{"formula": "orthorhombic InLaO₃", "sg": "Pnma, #62", "case": "substitutional Re impurity at the In site (Re_{In}), with 25% rhenium", "xc": "PBEsol", "remark": "doubtful: two programs disagree under PBEsol", "largest spin moment on one atom [μB]": 1.092}
{"formula": "orthorhombic HfIr₂W₂Zr", "sg": "Imm2, #44", "xc": "MS-B86bl", "formation energy [eV per atom]": -0.50}